When the second intermediate in the aqueous cleavage of the Si-Si bond of Si(OH)-Si under the dimer of a nine-atom cage cut from Si(100) and capped with H (a cluster model of silicon) by OH⁻ (3 further explicit waters, etchant at 1 mol/L, associative path; at this point: with the bond broken and a new group on the center) is calculated with B3LYP-D4/C-PCM, the Si–Si_LG distance (LG: leaving group) is 4.066 Å. We ran B3LYP-D4/C-PCM on the second transition state in the aqueous cleavage of the Si-Si bond of Si(SiH3)F2-SiH3 (a cluster model of silicon) by water (helped by HF) (3 further explicit waters, etchant at 1 mol/L, associative path; at this point: Si-Si breaks) and found that its Si–Si_LG distance (LG: leaving group) is 3.365 Å and its magnitude of the imaginary vibrational frequency is 75 1/cm. When the first transition state in the aqueous cleavage of the Si-Si bond of Si(SiH3)F2-SiH3 (a cluster model of silicon) by water (helped by HF) (3 further explicit waters, etchant at 1 mol/L, associative path; at this point: Si-O forms and H transfer) is calculated with B3LYP-D4/C-PCM, the Si–Si_LG distance (LG: leaving group) is 2.351 Å, the magnitude of the imaginary vibrational frequency is 339 1/cm, the d(Si–O) of the forming bond is 2.117 Å and the attack angle relative to the bond to the leaving group is 86 degrees. We ran B3LYP-D4/C-PCM on the first transition state in the aqueous cleavage of the Si-Si bond of Si(SiH3)2(OH)-SiH3 (a cluster model of silicon) by water (4 further explicit waters, in pure water, associative path; at this point: Si-O forms and 2 H transfers) and found that its Si–Si_LG distance (LG: leaving group) is 2.360 Å, its magnitude of the imaginary vibrational frequency is 450 1/cm, its d(Si–O) of the forming bond is 1.890 Å and its attack angle relative to the bond to the leaving group is 92 degrees.